First-principles data

BiGaO3 in Pnma, #62, neutral Ga vacancy defect, 40-atom cell, chemical potentials of the pure elements | PET-MAD-S 1.6 (machine-learned potential) | formation enthalpy 6.30 eV